{"compound": "chalcopyrite AgGaS2", "space_group": "I-42d", "system": "Cu substituting for Ga, 1 in 8", "method": "HISS", "calculated widest gap near the Fermi level [eV]": 2.000, "calculated gap between filled and empty levels [eV]": 0.000, "net spin moment of the cell [μB]": 2, "largest spin moment on one atom [μB]": 0.474, "measured": "undoped AgGaS2 (I-42d): band gap 2.6 eV"}
{"compound": "Sr6SeTe5", "space_group": "C2/m", "system": "Bi substituting for Te (site 1 of 3), 1 in 15", "method": "DD-RSH-CAM", "remark": "doubtful", "calculated widest gap near the Fermi level [eV]": 1.188}